[r2SCAN+rVV10] clean bixbyite In₂O₃(111) surface, F atom (bonded to 3 In of the surface) of reacted F2 (split into 2 × F (on In)), coverage 0.56 × 10¹⁴ cm⁻² (remark: other products may be lower): shortest adsorbate–surface F–In distance = 2.20 Å, d_max(F–In_surf) = 2.26 Å, Δz above the uppermost heavy atom of the adsorbate-free surface = -0.6 Å